Computed values

Formula  Symmetry  Case  Theory  Result
CaIn2  P63/mmc  +0.5% biaxial strain in the (10-10) plane  GGA-PBE  density of states within about 0.2 eV of the Fermi energy 0.167 states/eV per atom
intermetallic WMo  Cmme  under 12 GPa pressure  GGA-PBEsol  density of states within about 0.2 eV of the Fermi energy 0.546 states/eV per atom; Fermi-surface average of vF 7.598 10⁵ m/s